C8H9ClN4O in P-1 | r²SCAN+rVV10 | zz component of the O electric-field-gradient tensor in its principal axis system 14.4 ×10²¹ V/m² | asymmetry parameter of the electric field gradient at O 0.50 | magnitude of C_Q(O) 8.90 MHz | highest ν_NQR(O) 2.56 MHz | zz component of the Cl electric-field-gradient tensor in its principal axis system -3.84 ×10²¹ V/m² | asymmetry parameter of the electric field gradient at Cl 0.44
HfTaB4 in Immm | r2SCAN | zz component of the Hf electric-field-gradient tensor in its principal axis system 10.1 ×10²¹ V/m² | asymmetry parameter of the electric field gradient at Hf 0.00 | magnitude of C_Q(Hf) 827 MHz | highest ν_NQR(Hf) 177 MHz | zz component of the Ta electric-field-gradient tensor in its principal axis system 9.58 ×10²¹ V/m² | asymmetry parameter of the electric field gradient at Ta 0.19
magnesium selenate in Pnma | r2SCAN | zz component of the Mg electric-field-gradient tensor in its principal axis system 2.13 ×10²¹ V/m² | asymmetry parameter of the electric field gradient at Mg 0.93 | magnitude of C_Q(Mg) 10.2 MHz | highest ν_NQR(Mg) 2.74 MHz | zz component of the Se electric-field-gradient tensor in its principal axis system 1.91 ×10²¹ V/m² | asymmetry parameter of the electric field gradient at Se 0.18
Ca6Pb2NCl in Fm-3m | r²SCAN+rVV10 | zz component of the Ca electric-field-gradient tensor in its principal axis system -3.81 ×10²¹ V/m² | asymmetry parameter of the electric field gradient at Ca 0.00 | magnitude of C_Q(Ca) 3.76 MHz | highest ν_NQR(Ca) 0.805 MHz | zz component of the Pb electric-field-gradient tensor in its principal axis system 0.00 ×10²¹ V/m² | zz component of the N electric-field-gradient tensor in its principal axis system 0.00 ×10²¹ V/m²
Ag2Mg2TeO6 in C2/m | r2SCAN | zz component of the Te electric-field-gradient tensor in its principal axis system -14.6 ×10²¹ V/m² | asymmetry parameter of the electric field gradient at Te 0.25
Sr6AlSb2 in P-62m | r²SCAN+rVV10 | zz component of the Al electric-field-gradient tensor in its principal axis system -2.69 ×10²¹ V/m² | asymmetry parameter of the electric field gradient at Al 0.00 | magnitude of C_Q(Al) 9.52 MHz | highest ν_NQR(Al) 2.86 MHz | zz component of the Sb electric-field-gradient tensor in its principal axis system 5.08 ×10²¹ V/m² | asymmetry parameter of the electric field gradient at Sb 0.00
MoRhP in Pnma | r2SCAN | zz component of the P electric-field-gradient tensor in its principal axis system -3.13 ×10²¹ V/m² | asymmetry parameter of the electric field gradient at P 0.84
La2Ag6Zn in P-3m1 | r2SCAN | zz component of the Zn electric-field-gradient tensor in its principal axis system 1.03 ×10²¹ V/m² | asymmetry parameter of the electric field gradient at Zn 0.00 | magnitude of C_Q(Zn) 3.03 MHz | highest ν_NQR(Zn) 0.908 MHz
CaLa2Pd4As4 in Pmmm | r2SCAN | zz component of the Ca electric-field-gradient tensor in its principal axis system 1.24 ×10²¹ V/m² | asymmetry parameter of the electric field gradient at Ca 0.42 | magnitude of C_Q(Ca) 1.22 MHz | highest ν_NQR(Ca) 0.257 MHz | zz component of the La electric-field-gradient tensor in its principal axis system 1.78 ×10²¹ V/m² | asymmetry parameter of the electric field gradient at La 0.11
Zr4GeC3 in P63/mmc | r2SCAN | zz component of the Ge electric-field-gradient tensor in its principal axis system -21.1 ×10²¹ V/m² | asymmetry parameter of the electric field gradient at Ge 0.00 | magnitude of C_Q(Ge) 100 MHz | highest ν_NQR(Ge) 16.7 MHz
Ca3Mg4Ga4 in Immm | r2SCAN | zz component of the Mg electric-field-gradient tensor in its principal axis system -0.56 ×10²¹ V/m² | asymmetry parameter of the electric field gradient at Mg 0.40 | magnitude of C_Q(Mg) 2.70 MHz | highest ν_NQR(Mg) 0.786 MHz
Na3Sr2PaS6 in C2/m | r²SCAN+rVV10 | zz component of the Sr electric-field-gradient tensor in its principal axis system 2.72 ×10²¹ V/m² | asymmetry parameter of the electric field gradient at Sr 0.20 | magnitude of C_Q(Sr) 20.1 MHz | highest ν_NQR(Sr) 3.34 MHz | zz component of the Pa electric-field-gradient tensor in its principal axis system -4.37 ×10²¹ V/m² | asymmetry parameter of the electric field gradient at Pa 0.40